At the r2SCAN level, RbGa<sub>3</sub>(SeO<sub>3</sub>)<sub>2</sub>F<sub>6</sub> in P6<sub>3</sub>mc, #186 shows a max. phonon frequency of 901 cm⁻¹, a highest LO phonon frequency at Γ of 901 cm⁻¹, an average phonon frequency ⟨ω⟩ of 330 cm⁻¹, a Θ<sub>D</sub> from the first moment of the phonon DOS of 633 K, a maximum phonon gap width Δω<sub>max</sub> of 217 cm⁻¹ and a ZPE of 61.4 meV/atom.
According to r2SCAN, B<sub>2</sub>AsP in P-4m2, #115 has a max. phonon frequency of 781 cm⁻¹, a highest LO phonon frequency at Γ of 766 cm⁻¹, an average phonon frequency ⟨ω⟩ of 493 cm⁻¹, a Θ<sub>D</sub> from the first moment of the phonon DOS of 947 K, a maximum phonon gap width Δω<sub>max</sub> of 182 cm⁻¹ and a ZPE of 91.8 meV/atom.
According to r2SCAN, Sr<sub>3</sub>YRhO<sub>6</sub> in R-3c, #167 has a max. phonon frequency of 600 cm⁻¹, a highest LO phonon frequency at Γ of 600 cm⁻¹, an average phonon frequency ⟨ω⟩ of 292 cm⁻¹, a Θ<sub>D</sub> from the first moment of the phonon DOS of 560 K, a maximum phonon gap width Δω<sub>max</sub> of 9 cm⁻¹ and a ZPE of 54.3 meV/atom.
According to r2SCAN, YAuSnS3 in Pnma has a max. phonon frequency of 365 cm⁻¹, an average phonon frequency ⟨ω⟩ of 168 cm⁻¹, a Θ<sub>D</sub> from the first moment of the phonon DOS of 323 K, a maximum phonon gap width Δω<sub>max</sub> of 39 cm⁻¹, a ZPE of 31.3 meV/atom and a c<sub>v</sub> at 298 K of 0.278 J/g·K.
According to r2SCAN, Sr<sub>2</sub>LaPtO<sub>6</sub> in P2<sub>1</sub>/c, #14 (remark: may be too low, without LO-TO splitting) has a max. phonon frequency of 693 cm⁻¹.
At the r2SCAN level, TmRh3C in Pm-3m, no. 221 shows a max. phonon frequency of 642 cm⁻¹, an average phonon frequency ⟨ω⟩ of 204 cm⁻¹, a Θ<sub>D</sub> from the first moment of the phonon DOS of 392 K, a maximum phonon gap width Δω<sub>max</sub> of 10 cm⁻¹, a ZPE of 38.0 meV/atom and a c<sub>v</sub> at 298 K of 0.229 J/g·K.
At the r2SCAN+U level, Ba3CoRu2O9 in Cmcm shows a max. phonon frequency of 736 cm⁻¹, an average phonon frequency ⟨ω⟩ of 301 cm⁻¹, a Θ<sub>D</sub> from the first moment of the phonon DOS of 577 K, a maximum phonon gap width Δω<sub>max</sub> of 17 cm⁻¹, a ZPE of 55.9 meV/atom and a c<sub>v</sub> at 298 K of 0.374 J/g·K.
According to r2SCAN, HfMn<sub>6</sub>Ge<sub>6</sub> in P6/mmm, #191 has a max. phonon frequency of 359 cm⁻¹, an average phonon frequency ⟨ω⟩ of 198 cm⁻¹, a Θ<sub>D</sub> from the first moment of the phonon DOS of 379 K, a maximum phonon gap width Δω<sub>max</sub> of 0 cm⁻¹, a ZPE of 36.8 meV/atom and a c<sub>v</sub> at 298 K of 0.316 J/g·K.
According to r2SCAN+rVV10, Sr<sub>2</sub>Mg<sub>2</sub>Sb<sub>3</sub> in C2/m, #12 has a max. phonon frequency of 280 cm⁻¹, an average phonon frequency ⟨ω⟩ of 134 cm⁻¹, a Θ<sub>D</sub> from the first moment of the phonon DOS of 258 K, a maximum phonon gap width Δω<sub>max</sub> of 26 cm⁻¹, a ZPE of 25.0 meV/atom and a c<sub>v</sub> at 298 K of 0.284 J/g·K.
According to r2SCAN, Pd3S in Cmcm has a max. phonon frequency of 377 cm⁻¹, an average phonon frequency ⟨ω⟩ of 168 cm⁻¹, a Θ<sub>D</sub> from the first moment of the phonon DOS of 321 K, a maximum phonon gap width Δω<sub>max</sub> of 67 cm⁻¹, a ZPE of 31.2 meV/atom and a c<sub>v</sub> at 298 K of 0.265 J/g·K.
According to r2SCAN, Zr<sub>2</sub>Pd<sub>2</sub>GaSb in I-42d, #122 has a max. phonon frequency of 230 cm⁻¹, a highest LO phonon frequency at Γ of 230 cm⁻¹, an average phonon frequency ⟨ω⟩ of 156 cm⁻¹, a Θ<sub>D</sub> from the first moment of the phonon DOS of 300 K, a maximum phonon gap width Δω<sub>max</sub> of 0 cm⁻¹ and a ZPE of 29.1 meV/atom.
At the r2SCAN level, YCu<sub>6</sub>O<sub>8</sub>Br in Fm-3m, #225 (remark: may be too low, without LO-TO splitting) shows a max. phonon frequency of 583 cm⁻¹.
At the r2SCAN level, CaTm2S4 in Pnma shows a max. phonon frequency of 343 cm⁻¹, a highest LO phonon frequency at Γ of 343 cm⁻¹, an average phonon frequency ⟨ω⟩ of 189 cm⁻¹, a Θ<sub>D</sub> from the first moment of the phonon DOS of 363 K, a maximum phonon gap width Δω<sub>max</sub> of 0 cm⁻¹ and a ZPE of 35.2 meV/atom.
At the r2SCAN level, Rb<sub>2</sub>BeF<sub>4</sub> in Pnma, #62 shows a max. phonon frequency of 884 cm⁻¹, a highest LO phonon frequency at Γ of 884 cm⁻¹, an average phonon frequency ⟨ω⟩ of 280 cm⁻¹, a Θ<sub>D</sub> from the first moment of the phonon DOS of 537 K, a maximum phonon gap width Δω<sub>max</sub> of 242 cm⁻¹ and a ZPE of 52.0 meV/atom.
According to r2SCAN, Ca<sub>2</sub>Mg<sub>2</sub>CuP<sub>3</sub> in P6<sub>3</sub>/mmc, #194 has a max. phonon frequency of 392 cm⁻¹, a highest LO phonon frequency at Γ of 392 cm⁻¹, an average phonon frequency ⟨ω⟩ of 219 cm⁻¹, a Θ<sub>D</sub> from the first moment of the phonon DOS of 421 K, a maximum phonon gap width Δω<sub>max</sub> of 0 cm⁻¹ and a ZPE of 40.8 meV/atom.
According to r2SCAN+rVV10, Mg<sub>2</sub>Cd<sub>3</sub>TeS<sub>4</sub> in I-4m2, #119 has a max. phonon frequency of 378 cm⁻¹, a highest LO phonon frequency at Γ of 377 cm⁻¹, an average phonon frequency ⟨ω⟩ of 188 cm⁻¹, a Θ<sub>D</sub> from the first moment of the phonon DOS of 360 K, a maximum phonon gap width Δω<sub>max</sub> of 20 cm⁻¹ and a ZPE of 34.9 meV/atom.
According to r2SCAN+rVV10, ZnIn<sub>4</sub>P<sub>4</sub>S in R3m, #160 has a max. phonon frequency of 366 cm⁻¹, a highest LO phonon frequency at Γ of 366 cm⁻¹, an average phonon frequency ⟨ω⟩ of 205 cm⁻¹, a Θ<sub>D</sub> from the first moment of the phonon DOS of 393 K, a maximum phonon gap width Δω<sub>max</sub> of 58 cm⁻¹ and a ZPE of 38.1 meV/atom.
At the r2SCAN+rVV10 level, C<sub>2</sub>H<sub>2</sub>N<sub>8</sub>O<sub>3</sub>Pb in C2/c, #15 shows a max. phonon frequency of 3542 cm⁻¹, a highest LO phonon frequency at Γ of 3542 cm⁻¹, an average phonon frequency ⟨ω⟩ of 781 cm⁻¹, a Θ<sub>D</sub> from the first moment of the phonon DOS of 1499 K, a maximum phonon gap width Δω<sub>max</sub> of 1826 cm⁻¹ and a ZPE of 145.3 meV/atom.
According to r2SCAN, CsOH in Pnma, #62 has a max. phonon frequency of 3631 cm⁻¹, a highest LO phonon frequency at Γ of 3631 cm⁻¹, an average phonon frequency ⟨ω⟩ of 645 cm⁻¹, a Θ<sub>D</sub> from the first moment of the phonon DOS of 1238 K, a maximum phonon gap width Δω<sub>max</sub> of 2690 cm⁻¹ and a ZPE of 120.0 meV/atom.
At the r2SCAN level, BaSr2RuO5 in Immm (remark: has imaginary modes; may be too low, without LO-TO splitting) shows a max. phonon frequency of 678 cm⁻¹.
At the r2SCAN level, Na<sub>5</sub>UO<sub>6</sub> in C2/m, #12 (remark: may be too low, without LO-TO splitting) shows a max. phonon frequency of 655 cm⁻¹.
According to r2SCAN, Ba<sub>2</sub>YIrO<sub>6</sub> in Fm-3m, #225 (remark: may be too low, without LO-TO splitting) has a max. phonon frequency of 779 cm⁻¹.
According to r2SCAN, AgCo<sub>5</sub>S<sub>8</sub> in F-43m, #216 has a max. phonon frequency of 432 cm⁻¹, an average phonon frequency ⟨ω⟩ of 257 cm⁻¹, a Θ<sub>D</sub> from the first moment of the phonon DOS of 493 K, a maximum phonon gap width Δω<sub>max</sub> of 28 cm⁻¹, a ZPE of 47.8 meV/atom and a c<sub>v</sub> at 298 K of 0.461 J/g·K.
According to r2SCAN+rVV10, K3SbSe4 in R3c has a max. phonon frequency of 261 cm⁻¹, a highest LO phonon frequency at Γ of 261 cm⁻¹, an average phonon frequency ⟨ω⟩ of 119 cm⁻¹, a Θ<sub>D</sub> from the first moment of the phonon DOS of 229 K, a maximum phonon gap width Δω<sub>max</sub> of 43 cm⁻¹ and a ZPE of 22.2 meV/atom.
At the r2SCAN level, NaBa4Sb3O12 in Im-3m shows a max. phonon frequency of 792 cm⁻¹, a highest LO phonon frequency at Γ of 775 cm⁻¹, an average phonon frequency ⟨ω⟩ of 299 cm⁻¹, a Θ<sub>D</sub> from the first moment of the phonon DOS of 574 K, a maximum phonon gap width Δω<sub>max</sub> of 70 cm⁻¹ and a ZPE of 55.7 meV/atom.
According to r2SCAN+rVV10, Zn<sub>2</sub>SiTe<sub>4</sub> in I-42m, #121 has a max. phonon frequency of 375 cm⁻¹, a highest LO phonon frequency at Γ of 366 cm⁻¹, an average phonon frequency ⟨ω⟩ of 147 cm⁻¹, a Θ<sub>D</sub> from the first moment of the phonon DOS of 282 K, a maximum phonon gap width Δω<sub>max</sub> of 121 cm⁻¹ and a ZPE of 27.4 meV/atom.
According to r2SCAN+rVV10, SrLa<sub>2</sub>Se<sub>4</sub> in Fd-3m, #227 has a max. phonon frequency of 213 cm⁻¹, a highest LO phonon frequency at Γ of 213 cm⁻¹, an average phonon frequency ⟨ω⟩ of 115 cm⁻¹, a Θ<sub>D</sub> from the first moment of the phonon DOS of 221 K, a maximum phonon gap width Δω<sub>max</sub> of 0 cm⁻¹ and a ZPE of 21.4 meV/atom.
At the r2SCAN level, KYP<sub>2</sub>O<sub>7</sub> in P2<sub>1</sub>/c, #14 shows a max. phonon frequency of 1231 cm⁻¹, a highest LO phonon frequency at Γ of 1231 cm⁻¹, an average phonon frequency ⟨ω⟩ of 462 cm⁻¹, a Θ<sub>D</sub> from the first moment of the phonon DOS of 887 K, a maximum phonon gap width Δω<sub>max</sub> of 152 cm⁻¹ and a ZPE of 86.0 meV/atom.
At the r2SCAN level, SrS<sub>4</sub>O<sub>13</sub> in C2/c, #15 shows a max. phonon frequency of 1449 cm⁻¹, a highest LO phonon frequency at Γ of 1449 cm⁻¹, an average phonon frequency ⟨ω⟩ of 523 cm⁻¹, a Θ<sub>D</sub> from the first moment of the phonon DOS of 1003 K, a maximum phonon gap width Δω<sub>max</sub> of 124 cm⁻¹ and a ZPE of 97.2 meV/atom.
According to r2SCAN+U+rVV10, Cs<sub>2</sub>NaVCl<sub>6</sub> in Fm-3m, #225 has a max. phonon frequency of 345 cm⁻¹, a highest LO phonon frequency at Γ of 344 cm⁻¹, an average phonon frequency ⟨ω⟩ of 145 cm⁻¹, a Θ<sub>D</sub> from the first moment of the phonon DOS of 277 K, a maximum phonon gap width Δω<sub>max</sub> of 30 cm⁻¹ and a ZPE of 26.9 meV/atom.
According to r2SCAN+U, Ga<sub>2</sub>CrVO<sub>6</sub> in R3, #146 has a max. phonon frequency of 695 cm⁻¹, a highest LO phonon frequency at Γ of 685 cm⁻¹, an average phonon frequency ⟨ω⟩ of 392 cm⁻¹, a Θ<sub>D</sub> from the first moment of the phonon DOS of 751 K, a maximum phonon gap width Δω<sub>max</sub> of 0 cm⁻¹ and a ZPE of 72.8 meV/atom.
According to r2SCAN+rVV10, Sr<sub>6</sub>TeSe<sub>5</sub> in C2/m, #12 has a max. phonon frequency of 201 cm⁻¹, a highest LO phonon frequency at Γ of 201 cm⁻¹, an average phonon frequency ⟨ω⟩ of 116 cm⁻¹, a Θ<sub>D</sub> from the first moment of the phonon DOS of 222 K, a maximum phonon gap width Δω<sub>max</sub> of 0 cm⁻¹ and a ZPE of 21.5 meV/atom.